First-principles data

## chalcopyrite silver aluminum selenide
GGA-PBEsol results
elastic constant C44: 23.03 GPa
Poisson's ratio (Hill average): 0.366
longitudinal speed of sound in a polycrystal: 4.137 km/s
transverse speed of sound in a polycrystal: 1.902 km/s
elastic Debye temperature: 220.9 K

## Sc<sub>4</sub>ZrCu<sub>5</sub> in #123
MACE-MPA-0 (machine-learned potential) results
elastic constant C44: 47.05 GPa
Poisson's ratio (Hill average): 0.291
longitudinal speed of sound in a polycrystal: 4.972 km/s
transverse speed of sound in a polycrystal: 2.701 km/s
elastic Debye temperature: 346.5 K

## Mg2AgGaS4 in I-42m
SevenNet-0 (machine-learned potential) results
elastic constant C44: 25.70 GPa
Poisson's ratio (Hill average): 0.348
longitudinal speed of sound in a polycrystal: 4.916 km/s
transverse speed of sound in a polycrystal: 2.376 km/s
elastic Debye temperature: 280.8 K

## Ta<sub>3</sub>VW<sub>4</sub> in #123
PET-OMAD-S (machine-learned potential) results
elastic constant C44: 55.32 GPa
Poisson's ratio (Hill average): 0.379
longitudinal speed of sound in a polycrystal: 4.283 km/s
transverse speed of sound in a polycrystal: 1.892 km/s
elastic Debye temperature: 252.5 K

## Nb2Ni3Al in P63/mmc
MACE-MPA-0 (machine-learned potential) results
elastic constant C44: 60.56 GPa
highest zone-centre vibration of the computed cell: 386.3 cm⁻¹
Poisson's ratio (Hill average): 0.314
longitudinal speed of sound in a polycrystal: 5.880 km/s
transverse speed of sound in a polycrystal: 3.062 km/s
elastic Debye temperature: 427.4 K

## Ti<sub>3</sub>ZnAl<sub>2</sub> in #123
PET-OMat-S (machine-learned potential) results
elastic constant C44: 103.2 GPa
Poisson's ratio (Hill average): 0.279
longitudinal speed of sound in a polycrystal: 6.271 km/s
transverse speed of sound in a polycrystal: 3.470 km/s
elastic Debye temperature: 456.9 K

## Ti<sub>4</sub>SnN<sub>2</sub>O in #187
SevenNet-l3i5 (machine-learned potential) results
elastic constant C44: 58.85 GPa
Poisson's ratio (Hill average): 0.324
longitudinal speed of sound in a polycrystal: 6.864 km/s
transverse speed of sound in a polycrystal: 3.504 km/s
elastic Debye temperature: 504.3 K

## Ag<sub>4</sub>Sn in #87
PET-OMat-S (machine-learned potential) results
elastic constant C44: 29.86 GPa
Poisson's ratio (Hill average): 0.409
longitudinal speed of sound in a polycrystal: 3.203 km/s
transverse speed of sound in a polycrystal: 1.258 km/s
elastic Debye temperature: 158.8 K

## Mg<sub>4</sub>ZnSe<sub>5</sub> in #160
PET-OMat-S (machine-learned potential) results
elastic constant C44: 13.91 GPa
Poisson's ratio (Hill average): 0.338
longitudinal speed of sound in a polycrystal: 4.399 km/s
transverse speed of sound in a polycrystal: 2.177 km/s
elastic Debye temperature: 244.7 K

## Fe2Rh6B in Fm-3m
GGA-PBEsol results
elastic constant C44: 116.4 GPa
largest spin moment on one atom: 3.301 μB
Poisson's ratio (Hill average): 0.307
longitudinal speed of sound in a polycrystal: 6.081 km/s
transverse speed of sound in a polycrystal: 3.209 km/s
elastic Debye temperature: 456.2 K

## W<sub>4</sub>Mo<sub>5</sub> in #139
PET-OMAD-S (machine-learned potential) results
elastic constant C44: 97.17 GPa
Poisson's ratio (Hill average): 0.330

## La<sub>3</sub>Cu<sub>2</sub>Zn in #123
PET-OMAD-S (machine-learned potential) results
elastic constant C44: 20.60 GPa
Poisson's ratio (Hill average): 0.400
longitudinal speed of sound in a polycrystal: 3.238 km/s
transverse speed of sound in a polycrystal: 1.324 km/s
elastic Debye temperature: 155.7 K

## Co<sub>3</sub>Pd<sub>4</sub>Ni in #187
MACE-MPA-0 (machine-learned potential) results
elastic constant C44: 53.52 GPa
Poisson's ratio (Hill average): 0.333

## aluminum sulfide (Al<sub>2</sub>S<sub>3</sub>) in #167
HSE results
elastic constant C44: 53.37 GPa
Poisson's ratio (Hill average): 0.272
longitudinal speed of sound in a polycrystal: 8.048 km/s
transverse speed of sound in a polycrystal: 4.508 km/s
elastic Debye temperature: 580.1 K

## Ba<sub>4</sub>SnS<sub>5</sub> in #87
PET-OMat-S (machine-learned potential) results
elastic constant C44: 17.42 GPa
highest zone-centre vibration of the computed cell: 205.0 cm⁻¹
Poisson's ratio (Hill average): 0.257
longitudinal speed of sound in a polycrystal: 4.161 km/s
transverse speed of sound in a polycrystal: 2.378 km/s
elastic Debye temperature: 247.8 K

## Ag1 Al4 Cu4 Rh1 in P4/m
PET-MAD-S 1.6 (machine-learned potential) results
elastic constant C44: 110.3 GPa
highest zone-centre vibration of the computed cell: 340.5 cm⁻¹
Poisson's ratio (Hill average): 0.304
longitudinal speed of sound in a polycrystal: 5.403 km/s
transverse speed of sound in a polycrystal: 2.869 km/s
elastic Debye temperature: 404.2 K